| compound | space group | system | functional | remark | result |
|---|---|---|---|---|---|
| amorphous SiO2 with 4.1 OH per nm² | - | bis(cyclopentadienyl)cobalt adsorbed, 1.45 nm² cell | r2SCAN+rVV10 | not checked against measurements; one patch of a glass that a learned potential made; the slab has a lower form | molecular adsorption energy (negative if bound) -0.90 eV |
| Ta in place of Hf paired with N in place of O at the 180° domain wall on (010) in polar orthorhombic (Pca21) Hf0.5Zr0.5O2 | - | tetragonal distortion pattern retained, polar layers in registry, alternating cation planes along [001], q = 0, defect pair at fractional coordinates (0, 0, 0) and (0.25, -0.25, 0.25) of the nonpolar parent, 3-coordinate O site, 53 Å² of wall per pair | r2SCAN+rVV10 | - | shortest bond of N (in its preferred domain) 1.92 Å; Bader charge of N (in its preferred domain) -1.60 e |
| low-density amorphous structure of InGaZnO4 at 5.53 grams per cubic centimetre | - | Zn atom (bonded to 5 O; to 4 O without the defect; 2.89 Å from the defect) at interstitial H (charge +1; as a hydroxyl; nearest metals Zn at 2.5 Å, In at 2.6 Å, Zn at 2.6 Å, Ga at 2.7 Å and Zn at 2.9 Å) | r²SCAN | not checked against measurements; a learned potential made the glass; the structure isn't a minimum in HSE06; includes a lasting rearrangement of the glass; without the cell's charged background, about 0.2 eV higher per unit of positive charge; with the core hole its sign may differ | initial-state Zn 1s binding-energy shift (relative to its element's mean in the defect-free film) 0.19 eV; initial-state Zn 1s binding-energy shift (relative to the same atom without the defect) 0.18 eV |
| Rh3LaB2 | P6/mmm, hexagonal | r2SCAN-optimized geometry | r2SCAN + Boltzmann transport with a constant mean free path | this method missed its lab check; so anisotropic that a polycrystal's value can lie far from the mean | ordinary weak-field Hall coefficient at 295 K (negative if electron-like) (field along a) 2.27 ×10⁻¹⁰ m³/C; ordinary weak-field Hall coefficient at 295 K (negative if electron-like) (field along c) 6.58 ×10⁻¹⁰ m³/C; ordinary weak-field Hall coefficient at 295 K (negative if electron-like) (averaged over directions) 3.71 ×10⁻¹⁰ m³/C |
| Cu solute at the bcc Mo Σ3 (110) twist boundary | - | substituted for Mo, areal solute concentration 4.75 atoms/nm² | LAK + Landauer transport | the same calculation in r2SCAN missed its lab check on pure metals' clean boundaries; may not be converged | specific resistance added to the clean boundary's 0.112 fΩ m²; specific resistance 0.903 fΩ m²; mean electron reflection probability 50.1 %; Landauer conductance per area 0.5547 ×10¹⁵ S/m² |
| non-crystalline AlOF | - | reaction Al* + F* + SiCl4(g) → AlCl* + SiFCl3(g) at a top Al atom (originally bonded to 4 F and 2 O), on a reconstructed surface, cell area 1.39 nm² | rev-vdW-DF2//r2SCAN+rVV10 | not checked against measurements; one site of one small amorphous model | reaction energy of the ligand's uptake -0.22 eV |
| ligand loss from adsorbed Al(N(CH3)2) yielding one Al adatom and adsorbed N(CH3)2 on Al-terminated Al3Ti(110) | - | - | RPBE//rev-vdW-DF2 | - | activation barrier from the adsorbed reactant 0.54 eV |
| adsorbed GeH4 on β-Ga2O3(010) after fluorination to 2.9 terminal plus 8.7 bridging F per nm² | - | 0.73 intact molecules per nm² | RPBE-D3//r2SCAN+rVV10 | not checked against measurements; the surface is metastable, as it has a lower form | adsorption energy (negative if bound) -0.48 eV |
| CuAu-ordered AlGaAs2 | - | Mn replacing Ga (MnGa), ordered phase of the alloy | r²SCAN | - | distance from the Mn atom to its nearest neighbour, As (charge 0) 2.48 Å; displacement of the Mn atom from the lattice site (charge 0) 0.01 Å; distance from the Mn atom to its nearest neighbour, As (charge -1) 2.50 Å; displacement of the Mn atom from the lattice site (charge -1) 0.01 Å |
| reaction Ti(CH3)Cl3* + SiH3* → Ti(CH3)Cl2* + SiH3Cl* on Si-terminated C49-TiSi2(021) (axes a < c < b) | - | - | optB88-vdW//rev-vdW-DF2 | this method puts whole depositions too far uphill; the surface itself rearranges | reaction energy (each species adsorbed separately) -0.04 eV |
| the gas-phase dissociative electron attachment e⁻ + ZrCl3(dmp) → ZrCl3 + dmp⁻ | - | dmp: 3-dimethylaminopropyl | ωB97M-V//ωB97X-D3(BJ) | not checked against measurements | thermochemical threshold energy at 0 K 3.74 eV |
| reaction Ru(acac)* → Ru* + acac* on Ru(10-11) | - | acac: acetylacetonate | rev-vdW-DF2 | this method puts whole depositions too far uphill; close to its periodic image, so may depend on the cell's size | reaction energy (each species adsorbed separately) -0.29 eV |
| GaN | - | Cd replacing Ga (CdGa), defects of charge -1 at 1×10²⁰ cm⁻³, no scattering by free electrons or holes, mean over crystal directions | HSE06 (partly with r2SCAN force constants) + T-matrix and Boltzmann transport | the same calculation in r2SCAN missed its lab check on dopants that give free carriers; the defect's scattering is probably a little low | lattice thermal conductivity at 300 K (with only the defect's force-constant change) 156 W/(m K) |
| OH on the chlorinated (-111) surface of monoclinic HfO2, carrying 2.3 terminal and 6.9 bridging Cl per nm² | - | 0.76 intact molecules per nm² | HSE06-D3//r2SCAN+rVV10 | not checked against measurements; a bond of the surface opens | adsorption energy (negative if bound) -1.85 eV |
| N substituting for one Rh atom in the first layer of the Rh(110) surface | - | nitrogen relaxes away from the ideal site | rev-vdW-DF2 | metastable, as the impurity lies lower away from the site | height of N above the clean surface's top atoms 0.12 Å; displacement of N from the lattice site 2.12 Å; distance from N to the nearest Rh 1.86 Å; Bader charge of N -0.65 e; largest displacement of a host atom 0.22 Å |
| two-atom system of uncharged Na and Sb in free space | - | lowest-lying state found, unrestricted orbitals | scalar-relativistic r2SCAN | - | net number of unpaired spins (0.5 Å apart) 0.00; net number of unpaired spins (0.6 Å apart) 0.00; net number of unpaired spins (0.7 Å apart) 0.00; net number of unpaired spins (0.8 Å apart) 0.00; net number of unpaired spins (0.9 Å apart) 0.00; net number of unpaired spins (1 Å apart) 0.00 |
| gas-phase reaction Hf(CH3O)(MeCp)2(CH3) + SiH3NHSiH3 → Hf(N(SiH3)2)(MeCp)2(CH3) + CH3OH | - | second reactant: a molecular model of an imide bridge; surface modeled: silicon nitride | PBE0-D3(BJ)//ωB97X-D3(BJ) | not checked against measurements | reaction enthalpy at 298 K 36.9 kJ/mol |
| TS of the protolysis IrF6(g) + N2H4(g) → Ir(NH2NH)F5(g) + HF(g) | - | doublet path, step 1 of 2 | ωB97X-D3(BJ) | spin-contaminated | H-F distance (bond that the reaction forms) 0.99 Å; H-F Mayer bond order (bond that the reaction forms) 0.78 |
| system of two uncharged Cd atoms in free space | - | lowest-lying state found, unrestricted orbitals | scalar-relativistic Hartree-Fock | unlike r2SCAN's | net number of unpaired spins (0.4 Å apart) 4; net number of unpaired spins (0.45 Å apart) 2; net number of unpaired spins (0.6 Å apart) 2; net number of unpaired spins (1.6 Å apart) 2; net number of unpaired spins (1.8 Å apart) 2 |
| hexagonal BN | - | Mg interstitial (Mg(i)), chemical potentials referenced to the elemental phases | rev-vdW-DF2 with HSE06 band edges | a lower state may be missing; an unsure finite-size correction; not checked against measurements | formation energy with Fermi level in mid gap 2.89 eV; most stable charge with Fermi level in mid gap 2 e |
| Ag | - | substitutional Mg atom (MgAg) | RPBE | the same calculation in PBEsol missed its lab check | relaxation volume 0.4 Å³; slope of the formation energy with tensile biaxial strain in the (111) plane -2 meV/%; slope of the formation energy with tensile strain under uniaxial stress along [100] 0 meV/% |
| solution-phase Si-Si bond oxidation of Si(OH)2F-SiH3 (Si cluster model, oxidizer: H2O2, solvent: water) | - | microsolvated by 3 additional H2O, c(etchant) = 1 mol/L, oxidation in multiple steps | DLPNO-CCSD(T)/CBS//B3LYP-D4 plus ωB97M-V/SMD solvation | this method missed its lab check; the change with temperature is unreliable | log10 of the Eyring rate per bond in s⁻¹ (80 °C, 1 mol/L of etchant) -1.1 |
| supported Cu_2 cluster on NH2- and NH-covered β-Si3N4(10-10) (4.5 and 4.5 per nm², respectively) | - | most stable of the structures adsorbed flat | r2SCAN+rVV10 | may include a change of the surface itself | shortest Cu-Cu distance within the cluster 2.35 Å; shortest distance to a surface N atom 2.11 Å; net Bader charge on the cluster -0.03 e; net Hirshfeld spin moment on the cluster 0.0 μB; adhesion energy against the free cluster frozen in this shape (positive if bound) 2.34 eV |
| HCl adsorbed on Cl-precovered (8.1 nm⁻²) Si-terminated CoSi2(111) | - | cell cross-section 1.12 nm^2 | rev-vdW-DF2 | the surface itself rearranges | Cl-H bond length within the adsorbate 1.29 Å |